Simulation summary

| compound | symmetry | system | method | result |
|---|---|---|---|---|
| T′-CuLa2O4 | I4/mmm, No. 139 | +1.2% [100]/[001] shear strain | SCAN | electronic density of states near the Fermi level (within about 0.2 eV) 0.106 states/eV per atom |
| FeLaSi | P4/nmm, No. 129 | (100) plane strained biaxially by +1.5% | DFT (LDA) | electronic density of states near the Fermi level (within about 0.2 eV) 0.920 states/eV per atom |
| PbSi8C | R3m | - | GFN1-xTB (tight binding) | electronic density of states near the Fermi level (within about 0.2 eV) 0.371 states/eV per atom |
| Ta7Cr | R-3m | - | MS-B86bl | electronic density of states near the Fermi level (within about 0.2 eV) 1.174 states/eV per atom |
| KNbSe3 | Pm-3m | - | DFT-HSE06 | electronic density of states near the Fermi level (within about 0.2 eV) 0.307 states/eV per atom |
| C5Si2TaTi2 | P3m1, No. 156 | - | WC | electronic density of states near the Fermi level (within about 0.2 eV) 0.365 states/eV per atom |
| Fe7Mn | Fm-3m, No. 225 | - | HSE12s | electronic density of states near the Fermi level (within about 0.2 eV) 0.512 states/eV per atom; electron spin polarization in an energy window around EF -64.25 %; maximum site-projected spin moment 4.152 Bohr magnetons |
| SrAu4In2 | I4/mmm | - | DFT-PBEsol | electronic density of states near the Fermi level (within about 0.2 eV) 0.308 states/eV per atom |
| Hf3Pb3Pd2 | P-62m, No. 189 | - | HSE03 | electronic density of states near the Fermi level (within about 0.2 eV) 0.504 states/eV per atom |
| CoMn2Sn | F-43m, No. 216 | - | PBEsol+SOC | electronic density of states near the Fermi level (within about 0.2 eV) 1.333 states/eV per atom; maximum site-projected spin moment 3.250 Bohr magnetons; largest single-atom μ_orb (magnitude) 0.070 Bohr magnetons |
| As2Ga3InNP | Pmm2, No. 25 | - | revTPSS | electronic density of states near the Fermi level (within about 0.2 eV) 0.049 states/eV per atom |
| Pd3Al | Pm-3m | - | DFT-PBEsol | electronic density of states near the Fermi level (within about 0.2 eV) 0.798 states/eV per atom; Fermi velocity averaged over the Fermi surface 3.583 10⁵ m/s; G_Hill 63.68 GPa; VRH Young's modulus 172.0 GPa; elastic modulus C11 237.1 GPa; elastic modulus C12 168.7 GPa |
| Bi2GaHf3Zr3 | P-62m, No. 189 | (11-20) plane strained biaxially by +4.5% | MGGAC | electronic density of states near the Fermi level (within about 0.2 eV) 0.269 states/eV per atom |
| AlMo2Nb3 | P4/mmm, No. 123 | - | DFT-PBEsol | electronic density of states near the Fermi level (within about 0.2 eV) 0.609 states/eV per atom; G_Hill 78.24 GPa; VRH Young's modulus 207.2 GPa; elastic modulus C11 334.8 GPa; elastic modulus C12 129.4 GPa; elastic modulus C13 139.1 GPa |
| AgAu2Cu2In | P3m1, No. 156 | - | vdW-DF3-opt1 | electronic density of states near the Fermi level (within about 0.2 eV) 0.291 states/eV per atom |
| Co2CuHf2 | P4/mbm, No. 127 | fixed Hf2Co2Au cell | DFT-PBEsol | electronic density of states near the Fermi level (within about 0.2 eV) 0.963 states/eV per atom; G_Hill 44.51 GPa; VRH Young's modulus 120.6 GPa; elastic modulus C11 174.3 GPa; elastic modulus C12 105.5 GPa; elastic modulus C13 126.5 GPa |